* cubic KTaO$_{3}$, -2.4% uniaxial strain along [001]: PBEsol0 calculated band-gap energy 4.21 eV; vs lab value: KTaO3 (Pm-3m): band gap = 3.5 eV (n-type)
* YCuSnSe2S (Cc), +2.4% biaxial strain in the (100) plane: evGW@r2SCAN calculated band-gap energy 1.91 eV
* tetragonal AgCuGa$_{2}$Se$_{4}$ (No. 121): HSEsol calculated band-gap energy 0.71 eV
* orthorhombic CuTe: HSE06+D3(BJ) calculated band-gap energy 0.00 eV